With HSE06, we obtain for Be₂HgZnTe₄ (P3m1) a calculated VBM–CBM gap of 1.53 eV.
With GW (G₀W₀@HSE06), we obtain for CaCuTeF (P4/nmm) (-0.75% (001) biaxial strain) a calculated VBM–CBM gap of 2.91 eV.
With HSE06, we obtain for NaAcPb₂Se₄ (I4/mmm) a calculated VBM–CBM gap of 1.37 eV.
Calculations on Ca2Al2Se5 (Ima2) with LDA yield a calculated VBM–CBM gap of 0.97 eV.
Calculations on Cs₂NaIrCl₆ (P-3m1) with GW (G₀W₀@HSE06) yield a calculated VBM–CBM gap of 5.10 eV.
Calculations on CaZnGeS₄ (I-4) with HSE06 yield a calculated VBM–CBM gap of 3.10 eV.
With HSE12s, we obtain for MoVS₂Se₂ (P3m1) (pressure: 4 GPa) a calculated VBM–CBM gap of 0.00 eV.
With DD-r²SCANH, we obtain for MoWS₆ (P4/n) a calculated VBM–CBM gap of 2.02 eV.
Calculations on Hf₂ZrTiSi₂ (Fmm2) with optB86b-vdW yield a calculated VBM–CBM gap of 0.00 eV.
With TASK, we obtain for MgZnSSe (Pmm2) (at 1 GPa) a calculated VBM–CBM gap of 3.86 eV.
Calculations on Sc₃SnO (Pm-3m) with HSE12s yield a calculated VBM–CBM gap of 0.00 eV.
Calculations on ZnMg₃ (P-6m2) with BEEF-vdW yield a calculated VBM–CBM gap of 0.00 eV.